Calculated properties

formula, symmetry, case, method, theoretical VBM–CBM gap [eV], experiment
In2Ga2P3As, R3m, -, HSE06 hybrid DFT, 1.03, -
Sr₂ZrRuO₆, No. 123, at p = 2 GPa, SCAN, 0.00, -
Mn₅SbO₁₂, No. 12, (001) plane strained biaxially by +1.2%, PBE+D3(BJ), 0.00, -
ordered Pt₂Ge₀.₂₅Si₀.₇₅, No. 10, -, rSCAN, 0.00, -
α-cristobalite silica, No. 92, -, HSE06 hybrid DFT, 7.34, SiO2 (phase not stated): band gap = 9.0 eV (indirect)
CsCrP2Se7, C2, +0.5% uniaxial strain along [100], DFT (PBEsol), 0.74, -
CaAgGe, No. 189, -, DFT (PBEsol), 0.00, -
ordered Cd₀.₇₅Zn₀.₂₅S, No. 215, -, r²SCAN+D3(BJ), 1.63, -